Compound & Space group & Case & Method & Remark & Result \\
\hline
bare Rh(111) & - & Si atom (bonded to 2 N and 2 C) of intact adsorbed SiMe2(NMe2)2, coverage 1.01 per nm² & RPBE ΔSCF on r2SCAN+rVV10 geometries & its lab check passed, but had no case like this; the hole is probably overscreened in this small cell & core-level Si 2p3/2 binding energy (from the Fermi level, calibrated to one measured line) 101.80 eV \\
wurtzite ZnO & P6₃mc, no. 186 & copper–nitrogen defect pair (CuZn–NO), charge +2, spin 1, about Cs symmetry, nucleus: N with 1 O at 1.36 Å, 1 Cu at 1.87 Å and 1 Zn at 2.13 Å, part of the defect and with the most spin & r2SCAN on HSE06 geometries & in a test radical the isotropic part was over 25% off the all-electron value & isotropic ¹⁴N hyperfine coupling a 45.7 MHz; axial ¹⁴N hyperfine coupling b (A∥ = a + 2b) 15.4 MHz \\
GaAs & F4̄3m, no. 216 & As-site C at the 30° Ga-core Shockley partial, Burgers vector 1/6⟨112⟩, line along ⟨110⟩, glide plane (111), core structure: glide set, with its core atoms paired along the line, one defect per 16.0 Å of line & HSE06 on r2SCAN geometries & the same calculation in r2SCAN missed its lab check in Si; includes the potential of a charged line, which depends on the cell & binding energy to the dislocation (positive if they attract, Fermi level at mid-gap, charge +1 at the core and -1 in the bulk) 0.32 eV; binding energy to the dislocation (positive if they attract, charge -1) 0.16 eV \\
oxygen-deficient Al-doped rutile TiO₂ (2 Ti-site Al and 1 O vacancy in 16 f.u.) & - & lowest arrangement found, (110) film strained 50% of the way to the lattice of MoO2, space group Cm, the ideal rutile cell's axes a ≤ b, single domain at 0 K and fixed strain & r2SCAN+rVV10 with PBEsol's Born charges and ε∞ & this method missed its lab check; the rutile cell can't hold a distortion that may lower it; for one orientation of the dopants; the cell is polar, so this may be a frozen ferroelectric's response; undoped rutile TiO2 comes out much too soft & mean static permittivity 128; static permittivity normal to the film 60.3; static permittivity along a 103; static permittivity along b 103; static permittivity along c 178 \\
rutile GeO₂ & P4₂/mnm, no. 136 & fluorine–vacancy defect pair (FO–VGe), charge -2, spin 1/2, about Cs symmetry, nucleus: O with 3 Ge at 1.87 to 1.92 Å, 2.65 Å from the atom with the most spin, mean of 2 alike & HSE06 hybrid DFT & - & principal ¹⁷O hyperfine value (smallest in size) -0.15 MHz; principal ¹⁷O hyperfine value (middle in size) -0.42 MHz; principal ¹⁷O hyperfine value (largest in size) -11.3 MHz; core-polarization part of the isotropic ¹⁷O hyperfine coupling 2.63 MHz \\
amorphous In-Ga-Zn oxide (In:Ga:Zn = 3:1:2) & - & O atom (bonded to 2 In and 1 Ga; 3.35 Å from the defect) at interstitial H (charge +1; as a hydroxyl; nearest metals Zn at 2.5 Å, Ga at 2.5 Å, In at 2.6 Å, In at 2.8 Å and In at 2.9 Å) & r2SCAN meta-GGA & such values missed their lab check; a learned potential made the glass & quadrupole coupling C_Q of ¹⁷O 5.11 MHz; field-gradient asymmetry η 0.55 \\
amorphous In-Ga-Zn oxide (In:Ga:Zn = 1:3:6) & - & O atom (bonded to 3 Zn at 1.83 to 1.89 Å), defect-free, quenched sample 3 & r2SCAN meta-GGA & such values missed their lab check; a learned potential made the glass & quadrupole coupling C_Q of ¹⁷O 5.01 MHz; field-gradient asymmetry η 0.23 \\
O in an interstitial site of the (112) symmetric tilt grain boundary about [11̄0] in C11b MoSi₂ & - & one solute atom per 0.82 nm² & DFT (PBEsol) & not checked against measurements & segregation energy from an interstitial site in bulk MoSi2 (negative if bound) (most stable site) -1.56 eV \\
K-substituted polar orthorhombic ZrO₂ with K on 6.25% of cation sites and 4.69% of the O sites vacant to compensate it & - & stress-free, one quasi-random Zr30K2O61 cell & r2SCAN meta-GGA & not checked against measurements; a more distorted form of the stress-free polar phase is lower & lattice constant a 5.302 Å; lattice constant b 5.061 Å; lattice constant c 5.156 Å \\
hydroxylated hexagonal La2O3(0001), with 10.0 OH per nm² & - & surface O atom (bonded to 3 La, and to Hf of the adsorbate; 0.9 Å below the adsorbate-free surface's top heavy atom) beside the adsorbed product of the step O-H* + HfCl4 → O-HfCl3* + HCl, coverage 0.83 per nm² & HSE06 ΔSCF on r2SCAN+rVV10 geometries & its lab check passed, but had no case like this; one of several forms of this termination; the surface is metastable, as it has a lower form; the substrate's O line converged slowly; the product may have lower forms; a little less sure, as it converged slowly & core-level O 1s binding-energy shift (relative to the substrate's own line) 1.07 eV \\
Pb-substituted polar orthorhombic HfO₂ with Pb on 9.38% of cation sites and 4.69% of the O sites vacant to compensate it & - & stress-free, one quasi-random Hf29Pb3O61 cell & HSE06 hybrid DFT & not checked against measurements & calculated band gap (counting any defect levels) 4.11 eV \\
bare Cu(111) & - & reaction C5H9O2* + H2 → tBuCOOH + H* at a full inhibitor layer of pivalic acid (bound by tBuCOOH → C5H9O2* + ½ H2; 3.4 per nm²), 1.48 nm² cell & r2SCAN+rVV10 & - & H-O distance at the transition state (a bond that the reaction forms) 1.21 Å; H-H distance at the transition state (a bond that the reaction breaks) 1.06 Å; O-Cu distance at the transition state (a bond that the reaction breaks, shorter of two) 2.09 Å; O-Cu distance at the transition state (a bond that the reaction breaks, longer of two) 2.13 Å; lower bound on the transition state's imaginary frequency 1126 cm-1; zero-point correction to the transition-state energy (relative to the separated reactants) 0.05 eV \\